The band of the antisymmetric C-H stretch of CH3 bonded to Al (2 modes per cell) at the reacting site after the step O-SiMe3* + AlMe2(OiPr) → O-AlMe(OiPr)* + SiMe4 (earlier: SiMe3(NMe2) binds at O-H and loses NMe2 as HNMe2) on (101) surface of α-cristobalite SiO2 with 4.9 Q³ silanols/nm² (A_cell = 1.6 nm²) was studied in r2SCAN+rVV10 (remark: such values missed their lab check in r2SCAN+rVV10; the product may have lower forms), where its lowest harmonic frequency in the band equals 3073 1/cm, its harmonic vibrational frequency of the band's highest mode equals 3082 1/cm, its ω_harm for an E-field along the surface normal equals 3074 1/cm and its IR frequency in the harmonic approximation, with the E-field along the surface equals 3079 1/cm.